First-principles data

RbW30Mo12Bi4 intermetallic [P4/mmm] by DFT-r2SCAN → mean atomic volume 18 Å³ per atom
SmTiO2N [P21] by DFT-r2SCAN → mean atomic volume 12 Å³ per atom
Ra2CdO3 [C2/c] by r2SCAN+rVV10 → mean atomic volume 20 Å³ per atom
calcium lanthanum hydride Ca3LaH9 [Cm] by DFT-r2SCAN → mean atomic volume 13 Å³ per atom